Simulation summary

Crystal & Case & Method & Remark & Reaction barrier [eV] & Barrier for the back reaction of the adsorbed products [eV] & Overall energy barrier including desorption (largest rise from any state to a later one) [eV] \\
\hline
amorphous SiO$_{2}$ with 4.1 OH groups per square nanometer & reaction O-H* + O-SnBr3* → (O)2SnBr2* + HBr (later ligand exchange; following O-H* + SnBr4 → O-SnBr3* + HBr; the grafted Sn is bonded to one O of the surface), 1.45 nm² surface cell & rev-vdW-DF2//r2SCAN+rVV10 & r2SCAN+rVV10 missed its lab check on barriers; one patch of a glass that a learned potential made & 1.25 & 0.34 & 1.25 \\